With r2SCAN, we obtain for a Zn atom (with a share of the trapped electrons; neighbours O at 1.89, 1.98 and 2.00 Å; nearest metal In at 2.68 Å; 2.27 Å from the defect) at an O vacancy holding one H (charge -1; as H on metal; the missing O was bonded to 1 In, 1 Ga and 2 Zn; nearest metals Ga at 2.0 Å, In at 2.1 Å, Zn at 2.3 Å, Zn at 2.4 Å and In at 3.6 Å) in amorphous form of InGaZnO4 (remark: a learned potential made the glass; it may ionize in a larger cell; metals trap two of the electrons, and in HSE06 such forms are almost never as stable as charge +1) a change in s-orbital occupation in the atomic sphere relative to the same atom in the defect-free structure of 0.06.